Calculations on a (100)-oriented AlInSr$_{6}$ surface in No. 139 (film thickness 5.7 Å) with PET-OMat-S (machine-learned potential) yield a surface formation energy of 0.3 J/m2.
With PBEsol, we obtain for a substitutional As impurity at the Se site (As$_\text{Se}$) (4-fold site) in CuBSe$_{2}$ in No. 12 (1 out of 16) a substitution energy of 1.1 eV.